We ran DFT (r2SCAN) on sodium bismuth sulfide (I41/amd) (+3% biaxial strain in the (001) plane, other dimensions held) and found that its hole mass (harmonic mean over directions) is 0.212 m_e, its energy relative to the unstrained cell is 19.96 meV/atom and its mean in-plane stress, positive in tension is 4.319 GPa.

When Mg3SeTe2 (P3m1) is calculated with DFT-PBE, the hole mass (harmonic mean over directions) is 0.458 m_e, the shear modulus (Hill average) is 13.41 GPa, the Young's modulus (Hill average) is 35.86 GPa, the elastic constant C11 is 57.95 GPa and the elastic constant C12 is 27.13 GPa.

When ordered Cd0.5Zn0.5S (P3m1) is calculated with DFT-PBE, the hole mass (harmonic mean over directions) is 0.398 m_e.

We ran rev-vdW-DF2 on CdSn2GeO4 (Cm) (at 1.5 GPa) and found that its hole mass (harmonic mean over directions) is 1.543 m_e.

We ran DFT-PBE on LuNbO4 (Cmmm) (on the lattice of LaNbO4) and found that its hole mass (harmonic mean over directions) is 3.820 m_e.

We ran DFT-PBE on Li2MgSb2O7 (I4/mmm) (at 3 GPa) (remark: doubtful) and found that its hole mass (harmonic mean over directions) is 2.132 m_e.

When Si2GeO6 (C222) (-2% biaxial strain in the (010) plane) is calculated with mBJ (remark: doubtful), the hole mass (harmonic mean over directions) is 3.760 m_e.

We ran DFT-PBE on Ba3ZrTi2O9 (P4mm) and found that its hole mass (harmonic mean over directions) is 1.211 m_e.

We ran revTPSS on Ba2ZrTiO6 (P4/mmm) (+3% uniaxial strain along [110]) and found that its hole mass (harmonic mean over directions) is 1.279 m_e, its energy relative to the unstrained cell is 9.123 meV/atom and its uniaxial stress, positive in tension is 7.290 GPa.

We ran DFT (r2SCAN) on CaZnPI (R3m) (remark: doubtful) and found that its hole mass (harmonic mean over directions) is 0.313 m_e.

We ran DFT-PBEsol on Pb2ZrHfO6 (Fm-3m) (remark: doubtful) and found that its hole mass (harmonic mean over directions) is 0.727 m_e.

We ran DFT-PBE on Bi2ScAlO6 (P4/mmm) (remark: doubtful) and found that its hole mass (harmonic mean over directions) is 1.491 m_e.